With r2SCAN meta-GGA, we obtain for GdO(OH) (P2<sub>1</sub>/m, No. 11) an electron density of states mass of 0.62 m_e, an effective density of conduction states at 300 K of 1.2e+19 per cm³, a distance to the next conduction band of its spin of 0.41 eV, a hole mass of 2.2 m_e, a hole density of states mass of 2.7 m_e and an effective density of valence states at 300 K of 1.1e+20 per cm³.